Calculated properties

Al1 Ga1 La2 O6 (space group R-3)
functional: PBEsol
remark: doubtful: the cell and its end members may not have kept one structure
ΔH_mix relative to LaAlO3 (R-3c) and LaGaO3 (R-3c): 3.766 meV/atom